Simulation summary

1. wurtzite AlN, Sc–N defect pair (Sc_Al–N_i), charge -3, Cs symmetry: RPBE at r²SCAN's lattice mean distance from N to 3 Al neighbours (for the defect's N, 72-site cell, one k-point) 1.953 Å